{"formula": "γ-tungsten trioxide", "case": "Nb on the W site, site 4e at 0.47 0.53 0.72, in the growth that favours it most", "xc": "r2SCAN with HSE06 band edges", "midgap formation energy [eV]": 1.20}